Computed values

rhombohedral Cs4CdSc2Cl12 (R-3m, #166); MS0 (remark: doubtful); direction-averaged hole mass m_h (harmonic mean) 2.080 mₑ
KScSiSe2S2 (P21); mBJ; direction-averaged hole mass m_h (harmonic mean) 1.600 mₑ
hexagonal CsZnP (P-6m2, #187), -1.6% strain applied along the [1-100] axis; mTASK (remark: doubtful); direction-averaged hole mass m_h (harmonic mean) 0.275 mₑ
RuFeP4 (P2/m); r2SCAN+rVV10 (remark: doubtful); direction-averaged hole mass m_h (harmonic mean) 0.632 mₑ
C16H48Ge4Ga2P2 (P-1); BLYP+D3(BJ) (remark: doubtful); direction-averaged hole mass m_h (harmonic mean) 4.308 mₑ
CaIn2GeO6 (R-3); HSE06 (remark: doubtful); direction-averaged hole mass m_h (harmonic mean) 1.746 mₑ
fergusonite YNbO4; PBEsol; direction-averaged hole mass m_h (harmonic mean) 1.769 mₑ
Ga4Al3N7 (R3m); r2SCAN; direction-averaged hole mass m_h (harmonic mean) 0.764 mₑ